First-principles data

r2SCAN gives a thin film exposing the (10-10) face of In3Cu2RhMg3 (~13 Å thick, indexed on the ordered crystal's axes, outermost In replaced by Ga) a work function Φ of 3.91 eV.